## orthorhombic ZrPdPtSiGe (space group C222, orthorhombic), superlattice, 2/2 stacking
PBEsol results
calculated band gap E$_{g}$: 0.00 eV

## cubic Cu$_{3}$Li (space group Pm-3m, cubic)
r2SCAN results
calculated band gap E$_{g}$: 0.00 eV

## fluorite-type PtIn$_{2}$
r2SCAN results
calculated band gap E$_{g}$: 0.00 eV

## monoclinic BaSrIn$_{2}$Sn$_{2}$H$_{2}$ (space group Pc, monoclinic), superlattice, 2/2 stacking
TASK results
calculated band gap E$_{g}$: 1.00 eV

## orthorhombic PbSn$_{2}$S$_{2}$Te (space group Cmc2$_{1}$, orthorhombic)
mTASK results
calculated band gap E$_{g}$: 2.10 eV

## hexagonal Cu$_{3}$Ru$_{3}$Ir$_{2}$ (space group P-6m2, hexagonal), superlattice, 1/1 stacking
SCAN results
calculated band gap E$_{g}$: 0.00 eV

## rhombohedral NbSeSH (space group R3m, rhombohedral), superlattice, 2/2 stacking
HSE06+D3(BJ) results
calculated band gap E$_{g}$: 1.92 eV

## monoclinic ZnRuPt$_{3}$ (space group P2/m, monoclinic), superlattice, 1/1 stacking
PBEsol results
calculated band gap E$_{g}$: 0.00 eV